DFT results

CsInSn2Te6 (P1) by r2SCAN → magnetic moment 0.00 μB/atom
ThPO (P-3m1, trigonal) by r2SCAN → magnetic moment 0.00 μB/atom
CsRb2SiF7 (P4/mbm, tetragonal) by r2SCAN → magnetic moment 0.00 μB/atom
Ti2WB4 (Imm2, orthorhombic) by r2SCAN → magnetic moment 0.00 μB/atom
CsAc2CuSeS3 (R3m) by r2SCAN → magnetic moment 0.00 μB/atom
TlGa2S2 (P-6m2, hexagonal) by r2SCAN+rVV10 → magnetic moment 0.00 μB/atom
SnBrF (P4/nmm, tetragonal) by r2SCAN+rVV10 → magnetic moment 0.00 μB/atom
CsAu2Cd2 (I4/mmm, tetragonal) by r2SCAN+rVV10 → magnetic moment 0.00 μB/atom
CsCdAuSe2 (Cmme) by r2SCAN+rVV10 → magnetic moment 0.00 μB/atom
BaAuBH4 (R3m, rhombohedral) by r2SCAN → magnetic moment 0.00 μB/atom
NaYGeSe4 (P21, monoclinic) by r2SCAN → magnetic moment 0.00 μB/atom
Si2O(PO4)2 (P-1, triclinic) by r2SCAN → magnetic moment 0.00 μB/atom
Hf3Ta3SiAs2 (P-62m) by PBEsol → magnetic moment 0.00 μB/atom
ThIrSi (I41md) by r2SCAN → magnetic moment 0.00 μB/atom
CsVTeO6 (P41, tetragonal) by r2SCAN → magnetic moment 0.00 μB/atom
BaOs2As2 (I4/mmm, tetragonal) by LDA → magnetic moment 0.00 μB/atom
PaGeS (P4/nmm) by r2SCAN (remark: the magnetic order is undecided) → magnetic moment 0.00 μB/atom
NiAs-type beryllium telluride by r2SCAN → magnetic moment 0.00 μB/atom
CaLa2S4 (I-42d) by r2SCAN → magnetic moment 0.00 μB/atom
LaPtSi (P-6m2, hexagonal) by r2SCAN+rVV10 → magnetic moment 0.00 μB/atom
ZnMoO2Br4 (C2, monoclinic) by r2SCAN+D4 → magnetic moment 0.00 μB/atom
Ba3HfS5 (P4/mmm, tetragonal) by r2SCAN+rVV10 → magnetic moment 0.00 μB/atom
CsGeTaS5 (P1) by r2SCAN+rVV10 → magnetic moment 0.00 μB/atom
LuYSc2O6 (Pmc21, orthorhombic) by r2SCAN → magnetic moment 0.00 μB/atom
Ge5Te4Br2 (Cm, monoclinic) by optB86b-vdW → magnetic moment 0.00 μB/atom
Mg2AlC (P-3m1) by r2SCAN+rVV10 → magnetic moment 0.00 μB/atom
Ba3Ge2C6H3 (P3m1) by r2SCAN → magnetic moment 0.00 μB/atom
BiTe2O5Cl (P4/mmm, tetragonal) by r2SCAN+rVV10 → magnetic moment 0.00 μB/atom
W3NiB3 (Cmcm, orthorhombic) by r2SCAN → magnetic moment 0.00 μB/atom
Li2CuP2 (I-4m2, tetragonal) by r2SCAN → magnetic moment 0.00 μB/atom
ScCuBe4 (Cmmm) by r2SCAN → magnetic moment 0.00 μB/atom
BaTa3Te3 (P63/m) by PBE → magnetic moment 0.00 μB/atom